Computed values

When Cd2AlIn3S8 (R-3m) is calculated with DFT-PBEsol, the elastic stiffness c13 is 47.49 GPa, the elastic stiffness c33 is 126.7 GPa, the elastic stiffness c44 is 21.87 GPa, the Poisson's ratio (Hill) is 0.346, the polycrystalline longitudinal elastic wave velocity vl is 4.869 km s⁻¹ and the polycrystalline transverse sound velocity is 2.361 km s⁻¹. When HfSeTe (P3m1) is calculated with rVV10, the elastic stiffness c13 is 12.43 GPa, the elastic stiffness c33 is 42.17 GPa, the elastic stiffness c44 is 11.55 GPa and the Poisson's ratio (Hill) is 0.236. When Ba2AlO3Br (P4/nmm) is calculated with DFT-r2SCAN, the elastic stiffness c13 is 18.75 GPa, the elastic stiffness c33 is 28.71 GPa, the elastic stiffness c44 is 19.87 GPa, the Poisson's ratio (Hill) is 0.209, the polycrystalline longitudinal elastic wave velocity vl is 3.779 km s⁻¹ and the polycrystalline transverse sound velocity is 2.291 km s⁻¹. We ran DFT-PBEsol on the rubidium sodium phosphide RbNa2P (No. 160) and found that its elastic stiffness c13 is 2.64 GPa, its elastic stiffness c33 is 24.58 GPa, its elastic stiffness c44 is 4.03 GPa, its Poisson's ratio (Hill) is 0.257, its polycrystalline longitudinal elastic wave velocity vl is 3.633 km s⁻¹ and its polycrystalline transverse sound velocity is 2.077 km s⁻¹. When Nb2Co2GaBi (I-42d) is calculated with HSE12s, the elastic stiffness c13 is 102.4 GPa, the elastic stiffness c33 is 314.5 GPa, the elastic stiffness c44 is 77.66 GPa, the Poisson's ratio (Hill) is 0.283, the polycrystalline longitudinal elastic wave velocity vl is 5.495 km s⁻¹ and the polycrystalline transverse sound velocity is 3.025 km s⁻¹. When the Fe-Pt-Ni compound Fe5Pt4Ni (No. 123) is calculated with DFT-PBEsol, the elastic stiffness c13 is 163.3 GPa, the elastic stiffness c33 is 331.0 GPa, the elastic stiffness c44 is 128.2 GPa, the largest on-site spin moment is 2.878 μ_B, the Poisson's ratio (Hill) is 0.293 and the polycrystalline longitudinal elastic wave velocity vl is 5.112 km s⁻¹. We ran rVV10 on Pb2GeCl6 (No. 166) and found that its elastic stiffness c13 is 15.72 GPa, its elastic stiffness c33 is 20.90 GPa, its elastic stiffness c44 is 9.45 GPa and its Poisson's ratio (Hill) is 0.315. We ran DFT-r2SCAN on TiCoIrAl (P4222) and found that its elastic stiffness c13 is 150.9 GPa, its elastic stiffness c33 is 299.1 GPa, its elastic stiffness c44 is 126.4 GPa, its largest on-site spin moment is 1.336 μ_B, its Poisson's ratio (Hill) is 0.283 and its polycrystalline longitudinal elastic wave velocity vl is 5.791 km s⁻¹. We ran SOGGA on Zr2CdAl (P4/mmm) and found that its elastic stiffness c13 is 84.51 GPa, its elastic stiffness c33 is 140.3 GPa, its elastic stiffness c44 is 85.34 GPa, its Poisson's ratio (Hill) is 0.306, its polycrystalline longitudinal elastic wave velocity vl is 4.928 km s⁻¹ and its polycrystalline transverse sound velocity is 2.604 km s⁻¹. We ran DFT-PBEsol on Mn2Ta2CSi2 (No. 139) and found that its elastic stiffness c13 is 95.68 GPa, its elastic stiffness c33 is 512.7 GPa, its elastic stiffness c44 is 92.42 GPa, its largest on-site spin moment is 0.572 μ_B, its Poisson's ratio (Hill) is 0.277 and its polycrystalline longitudinal elastic wave velocity vl is 6.205 km s⁻¹. When RaSrSTe (No. 160) (keeping the BaSrSTe lattice) is calculated with DFT-r2SCAN, the elastic stiffness c13 is 35.10 GPa, the elastic stiffness c33 is 68.41 GPa, the elastic stiffness c44 is 35.61 GPa, the Poisson's ratio (Hill) is 0.276, the polycrystalline longitudinal elastic wave velocity vl is 3.716 km s⁻¹ and the polycrystalline transverse sound velocity is 2.069 km s⁻¹. We ran DFT-PBEsol on Na5AuAs2 (R-3m) and found that its elastic stiffness c13 is 9.10 GPa, its elastic stiffness c33 is 70.19 GPa, its elastic stiffness c44 is 5.51 GPa, its Poisson's ratio (Hill) is 0.334, its polycrystalline longitudinal elastic wave velocity vl is 3.228 km s⁻¹ and its polycrystalline transverse sound velocity is 1.611 km s⁻¹. When the barium indium oxide BaIn2O4 (No. 139) is calculated with rev-vdW-DF2, the elastic stiffness c13 is 78.62 GPa, the elastic stiffness c33 is 251.4 GPa, the elastic stiffness c44 is 39.22 GPa, the Poisson's ratio (Hill) is 0.307, the polycrystalline longitudinal elastic wave velocity vl is 4.986 km s⁻¹ and the polycrystalline transverse sound velocity is 2.629 km s⁻¹. We ran DFT-PBEsol on Fe3Se3S (No. 166) (remark: doubtful) and found that its elastic stiffness c13 is 79.33 GPa, its elastic stiffness c33 is 98.99 GPa, its elastic stiffness c44 is 27.48 GPa, its largest on-site spin moment is 1.885 μ_B, its Poisson's ratio (Hill) is 0.371 and its polycrystalline longitudinal elastic wave velocity vl is 4.224 km s⁻¹. We ran DFT-HSE06 on the Nb-Al compound Nb2Al (No. 139) and found that its elastic stiffness c13 is 107.1 GPa, its elastic stiffness c33 is 184.5 GPa, its elastic stiffness c44 is 16.42 GPa, its Poisson's ratio (Hill) is 0.416, its polycrystalline longitudinal elastic wave velocity vl is 5.240 km s⁻¹ and its polycrystalline transverse sound velocity is 1.988 km s⁻¹. We ran DFT-r2SCAN on KMg4PAs2 (P4/mmm) and found that its elastic stiffness c13 is 8.00 GPa, its elastic stiffness c33 is 46.62 GPa, its elastic stiffness c44 is 1.80 GPa and its Poisson's ratio (Hill) is 0.319. When Rb3ClBr2 (No. 164) is calculated with DFT-PBEsol, the elastic stiffness c13 is 11.80 GPa, the elastic stiffness c33 is 20.52 GPa, the elastic stiffness c44 is 11.61 GPa, the Poisson's ratio (Hill) is 0.285, the polycrystalline longitudinal elastic wave velocity vl is 2.741 km s⁻¹ and the polycrystalline transverse sound velocity is 1.503 km s⁻¹. When the Hf-Ti-Ru compound Hf2TiRu (No. 123) is calculated with DFT-r2SCAN, the elastic stiffness c13 is 103.1 GPa, the elastic stiffness c33 is 191.1 GPa, the elastic stiffness c44 is 72.88 GPa, the Poisson's ratio (Hill) is 0.298, the polycrystalline longitudinal elastic wave velocity vl is 4.505 km s⁻¹ and the polycrystalline transverse sound velocity is 2.417 km s⁻¹. We ran optB88-vdW on In (I4/mmm) and found that its elastic stiffness c13 is 29.86 GPa, its elastic stiffness c33 is 30.65 GPa, its elastic stiffness c44 is 4.30 GPa and its Poisson's ratio (Hill) is 0.454. As measured, it has a C13 of 40.5 GPa (single crystal, 293 K), a C33 of 44.4 GPa (single crystal, 293 K), a C44 of 6.5 GPa (single crystal) and a Poisson's ratio of 0.45 (cast). When CrPtAl (P63/mmc) is calculated with DFT-r2SCAN (remark: not the ground state), the elastic stiffness c13 is 73.33 GPa, the elastic stiffness c33 is 234.3 GPa, the elastic stiffness c44 is 37.48 GPa, the largest on-site spin moment is 3.406 μ_B, the Poisson's ratio (Hill) is 0.325 and the polycrystalline longitudinal elastic wave velocity vl is 4.789 km s⁻¹. When BaFeO2H (No. 123) is calculated with DFT-PBEsol, the elastic stiffness c13 is 79.60 GPa, the elastic stiffness c33 is 184.6 GPa, the elastic stiffness c44 is 88.54 GPa, the largest on-site spin moment is 2.509 μ_B, the Poisson's ratio (Hill) is 0.225 and the polycrystalline longitudinal elastic wave velocity vl is 6.014 km s⁻¹. When the Mo-Fe-Ir compound MoFeIr2 (No. 123) is calculated with DFT-PBEsol, the elastic stiffness c13 is 239.2 GPa, the elastic stiffness c33 is 554.3 GPa, the elastic stiffness c44 is 250.4 GPa, the Poisson's ratio (Hill) is 0.245, the polycrystalline longitudinal elastic wave velocity vl is 6.136 km s⁻¹ and the polycrystalline transverse sound velocity is 3.567 km s⁻¹. We ran DFT-r2SCAN on Al7PSb6 (I-4m2) and found that its elastic stiffness c13 is 43.20 GPa, its elastic stiffness c33 is 90.00 GPa, its elastic stiffness c44 is 43.11 GPa, its Poisson's ratio (Hill) is 0.257, its empirically predicted hardness HV is 5.180 GPa and its polycrystalline longitudinal elastic wave velocity vl is 5.110 km s⁻¹. We ran DFT-r2SCAN on the barium palladium nickel antimonide Ba2PdNiSb2 (No. 187) and found that its elastic stiffness c13 is 30.21 GPa, its elastic stiffness c33 is 77.06 GPa, its elastic stiffness c44 is 25.02 GPa, its largest on-site spin moment is 0.400 μ_B, its Poisson's ratio (Hill) is 0.317 and its polycrystalline longitudinal elastic wave velocity vl is 3.642 km s⁻¹.